Simulation summary

1. Al12Zr2HfC12 (P-3m1): r2SCAN bulk modulus 186 GPa
2. sodium tetrasilicate (P-1): r2SCAN+rVV10 bulk modulus 34 GPa
3. AlGaCu2Te4 (Pmn21): r2SCAN+rVV10 bulk modulus 58 GPa
4. Os2FeMn (Cmcm): r2SCAN bulk modulus 231 GPa